formula, symmetry, system, functional, result
Bi2FeGd6, "P-62m, hexagonal", (21-30) slab, r2SCAN meta-GGA, surface energy per unit area 0.9 J m-2
CuKTe, "P6_3/mmc, hexagonal", -, r2SCAN meta-GGA, static dielectric constant κ 9
SnCdGeAsP, "P1, triclinic", -, HSE06 hybrid DFT, theoretical Eg 0.6 eV
Pd6HfLa, "Fm-3m, cubic", (100) slab, r2SCAN meta-GGA, surface energy per unit area 1.7 J m-2
Sc2In2N, R-3m, -, r2SCAN meta-GGA, theoretical Eg 0.0 eV
Ir3Zn, P63/mmc, -, r2SCAN meta-GGA, bulk modulus 291 GPa
BiSbTe2S, "R3m, rhombohedral", -, r2SCAN meta-GGA, magnetic moment 0.0 μ_B/atom
V2Ca2SrO8, "R-3, rhombohedral", temperature: 300, Boltzmann equation in the hybrid HSE06, "mean phonon thermal conductivity at 300 K from Boltzmann transport with the HSE06 hybrid functional 1.65 W/(m·K); lowest directional lattice thermal conductivity at 300 K from the Boltzmann transport equation with HSE06 1.51 W/(m·K); κL,max/κL,min at 300 K (HSE06, BTE) 1.28; mean frequency-normalised phonon linewidth at 300 K from HSE06 Boltzmann transport 6.46 %; off-diagonal share of the lattice thermal conductivity at 300 K in an HSE06 BTE calculation 34.58 %"